Simulation summary

| Crystal | Space group | Method | Remark | Formation energy [eV atom⁻¹] | lab value |
|---|---|---|---|---|---|
| Ca3GeSe4 | Pmmm | MACE-MPA-0 (machine-learned potential) | - | -1.56 | - |
| ordered Hf0.5Zr0.5O2 | I41/a | r2SCAN | - | -3.74 | - |
| ordered SnSe0.5Te1.5 | P3m1 | LDA | - | -0.10 | - |
| TiGeSi | F222 | PET-OMat-S (machine-learned potential) | - | -0.46 | - |
| KMgAs | P63mc | PBE | doubtful: it includes the strain energy of another functional's geometry | -0.50 | - |
| Mn2OSe | P-4m2 | PBEsol | - | -0.89 | - |
| B2NP | C2/m | rev-vdW-DF2 | - | -0.29 | - |
| Pb5C4Ge | R3m | PET-MAD-S 1.6 (machine-learned potential) | - | 1.26 | - |
| WSi3O8 | C2 | r2SCAN | doubtful: it includes the strain energy of another functional's geometry | -2.63 | - |
| ordered Sn0.4Ge0.6Se0.6Te0.4 | R3m | PBEsol | - | -0.25 | - |
| gallium(III) selenide | P6122 | PBEsol | - | -0.53 | Ga2Se3 (phase not stated): formation enthalpy -406 kJ/mol |
| TmNi3Al2 | P6/mmm | PBE | - | -0.63 | - |